DFT results

Compound	Case	Method	Remark	Result
Cu$_{2}$O(100) with 5.6 bridging OH/nm² (model of native copper oxide)	pyridine adsorbed, 1.43 nm² supercell	r2SCAN+rVV10	-	minimum interatomic distance between N of the adsorbed molecule and H of the substrate surface 1.78 Å; net Bader charge of the adsorbed molecule 0.03 e
OH-terminated amorphous SiO$_{2}$ (4.1 OH nm⁻²)	pyridine adsorbed, 1.45 nm² supercell	r2SCAN+rVV10	one patch of a glass that a learned potential made; the slab has a lower form	minimum interatomic distance between N of the adsorbed molecule and H of the substrate surface 1.55 Å; net Bader charge of the adsorbed molecule 0.10 e
amorphous Si$_{3}$N$_{4}$ film surface with NH$_{2}$ and NH site densities of 4.3 and 4.3 nm⁻², respectively	tetrakis(dimethylamido)hafnium adsorbed on a full inhibitor layer of butanal (bound by butanal → C4H8O*; 0.9 per nm²), 1.16 nm² supercell	r2SCAN+rVV10	one patch of a glass that a learned potential made; the slab has a lower form	minimum interatomic distance between N of the adsorbed molecule and H of the substrate surface 1.98 Å; minimum interatomic distance between Hf of the adsorbed molecule and N of the substrate surface 2.42 Å; height of the precursor Hf atom above the topmost heavy atom of the undisturbed layer -2.6 Å; net Bader charge of the adsorbed molecule -0.05 e